optB88-vdW//rev-vdW-DF2 run on scission of surface-bound Zn(C₂H₅)₂F into surface-bound Zn(C₂H₅)F and C₂H₅ on Ru(0001) (remark: this method puts whole depositions too far uphill) finished: reaction energy relative to isolated adsorbed species, without coadsorbate interactions = -0.54 eV
rev-vdW-DF2//r²SCAN+rVV10 run on Mo(110) with 0.9 Br per nm² on its terrace, etch step *MoBr + *Br → MoBr2(g) (the Mo is an adatom, and takes Br from the terrace), 1.12 nm² cell (remark: not checked against measurements; the initial surface has a lower form; the open-shell product is less sure) finished: ΔE_rxn (to separated products) = 6.21 eV
r²SCAN+rVV10 run on amorphous HfO₂ with 6.7 OH/nm², reaction O-H* + HfCl4 → O-HfCl3* + HCl at a full inhibitor layer of butylamine (bound by BuNH2 + OH* → C4H10N* + H2O; 4.2 per nm²), simulation cell cross-section 1.19 nm² (remark: not checked against measurements; one patch of a glass that a learned potential made) finished: reaction energy from the separated reactants to the separated products = -0.45 eV
r²SCAN+rVV10 run on Si(100)-(2×1), with one H on each dimer atom, etch step (*Si)2(*SiH)SiH + H(g) → (*Si)2SiH2 + *SiH• (H• breaking the Si-Si dimer bond; biaxially strained by -2%), 1.14 nm² cell (remark: not checked against measurements) finished: energy change on forming the product from the separated reactants = -1.27 eV
r²SCAN+rVV10//rev-vdW-DF2 run on reaction Ir(Me-amd)(CO)2* + O* → Ir(CO)2* + CH3NC(CH3)(O)NCH3* on Ir(111), Me-amd: N,N'-dimethylacetamidinate (remark: this method puts whole depositions too far uphill) finished: reaction energy relative to isolated adsorbed species, without coadsorbate interactions = 0.82 eV
rev-vdW-DF2//r²SCAN+rVV10 run on amorphous SiO₂ with 4.1 OH/nm², reaction O-H* + Ru(acac)2(CO)2 → O-Ru(acac)(CO)2* + Hacac (Ru(acac)2(CO)2 = bis(acetylacetonato)dicarbonylruthenium), simulation cell cross-section 1.45 nm² (remark: not checked against measurements; one patch of a glass that a learned potential made; the slab has a lower form) finished: energy change of reaction from isolated reactants to adsorbed products = -0.79 eV, reaction energy from the separated reactants to the separated products = 1.00 eV, E(separated products) − E(separated reactants), with the surface annealed = 0.75 eV, product desorption energy = 1.79 eV
r²SCAN+rVV10 run on monoclinic ZrO₂(-111), hydroxylated (4.5 bridging OH per nm²), reaction O-H* + Ru(tmm)(CO)3 → O-Ru(CO)3(tmm·H)* (Ru(tmm)(CO)3 = tricarbonyl(trimethylenemethane)ruthenium), simulation cell cross-section 1.33 nm² (remark: not checked against measurements) finished: energy change of reaction from isolated reactants to adsorbed products = -0.56 eV
optB88-vdW//rev-vdW-DF2 run on hydrogen transfer from adsorbed CH₃CHCH to the Si-terminated (10-11) surface of hexagonal MoSi₂ to form adsorbed CH₂CHCH (remark: not checked against measurements) finished: reaction energy relative to isolated adsorbed species, without coadsorbate interactions = 0.00 eV
rev-vdW-DF2//r²SCAN+rVV10 run on amorphous Si₃N₄ film surface with NH₂ and NH site densities of 4.3 and 4.3 nm⁻², respectively, reaction [C4H11O3Si]* + Mo(CO)6 → [C4H11O3Si]Mo(CO)5* + CO at a full inhibitor layer of butyltrihydroxysilane (bound by Si(nBu)(OH)3 + NH2* → SiC4H11O3* + NH3; 3.4 per nm²), less one molecule per cell,, simulation cell cross-section 1.16 nm² (remark: not checked against measurements; its edge-sharing tetrahedra may be unusually reactive; one patch of a glass that a learned potential made; the reference layer relaxed to a lower form; the separated products may be too high; the slab has a lower form) finished: reaction energy from the separated reactants to the separated products = 0.43 eV
r²SCAN+rVV10//rev-vdW-DF2 run on the reaction WCl6* + Si* → WCl5* + SiCl* on W(110) (remark: this method puts whole depositions too far uphill) finished: reaction energy relative to isolated adsorbed species, without coadsorbate interactions = -3.35 eV
r²SCAN+rVV10 run on clean TiN (100) facet, reaction [C6H5N]H* + WF6 → [C6H5N]WF5* + HF at a full inhibitor layer of aniline (bound by aniline → C6H6N* + ½ H2; 4.5 per nm²), less one molecule per cell,, simulation cell cross-section 1.78 nm² (remark: not checked against measurements) finished: energy change of reaction from isolated reactants to adsorbed products = -1.71 eV, reaction energy from the separated reactants to the separated products = -1.12 eV
RPBE//rev-vdW-DF2 run on step Al(acac)(CH₃)₂_ads → Al(CH₃)₂_ads + acac_ads on the Al/Rh-terminated RhAl(110) slab, acac: acetylacetonate (remark: this method puts whole depositions too far uphill) finished: reaction energy relative to isolated adsorbed species, without coadsorbate interactions = 0.42 eV
r²SCAN+rVV10 run on bare θ-TaN(0001), ending in Ta, etch step Cl2(g) → 2 Cl (each on 3 Ta) (Cl2 breaking its Cl-Cl bond), 0.89 nm² cell (remark: not checked against measurements; its electronic state is in doubt; the surface is metastable, as it has a lower form) finished: energy of the product relative to the separated reactants = -7.59 eV
RPBE//rev-vdW-DF2 run on the reaction OOH* → O2* + H* on Cu(111) (remark: not checked against measurements) finished: reaction energy relative to isolated adsorbed species, without coadsorbate interactions = 0.58 eV